DFT results

We ran PBEsol on a supported W3 cluster on SiO2(101) in the α-cristobalite phase (NH2 density 4.9 nm⁻²) (lowest form found, unreacted with the surface) (remark: the same calculation in r2SCAN+rVV10 missed its lab check; rests on an intact structure that is metastable against reacting with the surface; the surface is metastable, as it has a lower form) and found that its per-atom energy with the bulk metal as zero is 4.60 eV and its E_b/n relative to isolated gas-phase atoms (positive = bound) is 4.55 eV. We ran r2SCAN+rVV10 on a supported Ta_5 cluster on bare TiN(111), Ti-terminated (lowest form found, unreacted with the surface) (remark: this method missed its lab check; the slab's magnetism may be an artefact) and found that its per-atom energy with the bulk metal as zero is 1.16 eV, its E_b/n relative to isolated gas-phase atoms (positive = bound) is 7.15 eV and its energy to split into supported clusters of 3 and 2 atoms is 1.36 eV. When a 3-atom Ru cluster on Si(111), with one CH3 on each top Si atom (lowest form found, unreacted with the surface) is calculated with r2SCAN+rVV10 (remark: this method missed its lab check; rests on an intact structure that is metastable against reacting with the surface), the per-atom energy with the bulk metal as zero is 4.17 eV and the E_b/n relative to isolated gas-phase atoms (positive = bound) is 2.50 eV. When a 2-atom Rh cluster on chlorinated monoclinic HfO2(-111), with 2.3 terminal Cl and 6.9 bridging Cl per nm² (lowest form found, including any reaction with the surface) is calculated with rev-vdW-DF2 (remark: the same calculation in r2SCAN+rVV10 missed its lab check; an atom lies within the surface; it reacts with the surface, and a lower structure may well be missing), the per-atom energy with the bulk metal as zero is 2.01 eV and the E_b/n relative to isolated gas-phase atoms (positive = bound) is 4.10 eV.